{"compound": "Hf6NiAlSb", "space_group": "P-62c", "method": "r²SCAN", "E_f [eV atom⁻¹]": -0.5}